Simulation summary

The (010) surface of Y2Rh2In [Immm] (5.8 Å film) was studied in WC, where its calculated band-gap energy equals 0.00 eV.

CoTa₅ (100) [#12] (4.8 Å film) was studied in DFT (r2SCAN), where its spin polarisation in the vicinity of the Fermi level equals 3.86 % and its largest single-site spin moment (m_max) equals 1.538 μB.

Within DFT (r2SCAN), BSi2P [I-42d] is found to have a Debye temperature Θ_D from the average sound velocity of 834.9 K.

Within hybrid DFT (HSE06), B₂Nb₄SSn (11-20) [#187] (6.6 Å film) (remark: doubtful: it includes the strain energy of another functional's geometry) is found to have a surface energy per unit area of 2.64 J/m2.

A Ga dopant on an Al site (Ga_{Al}) (next to 6 Al, 2 Ir and 5 Pd) in Al₄IrPd₃ [#146] (1 in 16) was studied in hybrid DFT (HSE06), where its substitution energy equals 0.61 eV.

HoNaS₂ [#166] was studied in PBEsol+SOC (remark: not the ground state), where its largest single-site spin moment (m_max) equals 3.635 μB and its magnitude of the largest atomic orbital magnetic moment equals 3.802 μB.

MoN₇Ti₄Zr₂ (100) [#12] (9.6 Å film) was studied in AM05, where its vacuum work function equals 2.64 eV.

Y4CS3 [I4/mmm] was studied in DFT (r2SCAN), where its ΔH_f equals -1.93 eV/atom.

The neutral C vacancy (V_{C}) (next to 3 Si) in C₃Ge₃Si₄Sn₂ [#1] (24-atom cell, from the pure elements) was studied in r2SCAN+SOC (remark: doubtful: it includes the strain energy of another functional's geometry), where its formation energy equals -1.02 eV.

Au₃Ba₄ [#2] was studied in r2SCAN+SOC (remark: doubtful: it includes the strain energy of another functional's geometry), where its ΔH_f equals -0.66 eV/atom.

Within hybrid DFT (HSE06), the (100) surface of Sr2Cu [I4/mcm] (11.4 Å film) (remark: doubtful: the cells may differ in a second way, such as a distortion that only some of them made, so their differences needn't come from the stated change) is found to have a vacuum work function of 2.45 eV.

Within rVV10, a vanadium dopant on a Mo site (site 2 of 2) in Mo₂S₆Ti [#8] (1 in 6) is found to have a density of states N(E) averaged over approximately E_F ± 0.4 eV of 0.456 states/eV per atom, a spin polarisation in the vicinity of the Fermi level of 2.00 %, a total spin magnetic moment of the cell of 1.144 μB and a largest single-site spin moment (m_max) of 0.544 μB.

Within MACE-MPA-0 (machine-learned potential), CaRhNiSi2 [I-4m2] is found to have a volume per atom of 16.2 Å^3/atom.

Al₃Ca₂Ir₂ [#12] was studied in DFT (r2SCAN), where its lattice constant a equals 10.77 Å, its b equals 4.029 Å, its unit-cell parameter c equals 7.256 Å, its mass per unit volume equals 6.499 g/cm³, its mean distance to the closest neighbouring atom equals 2.650 Å and its β (conventional cell) equals 117.7 degrees.

Within DFT (r2SCAN), the neutral He interstitial (Heᵢ) in Cu₃GeTe₄ [#121] (32-atom cell, from the pure elements) is found to have a formation energy of 0.67 eV.

Within HISS, aragonite CaCO3 [Pnma] is found to have a calculated band-gap energy of 7.26 eV.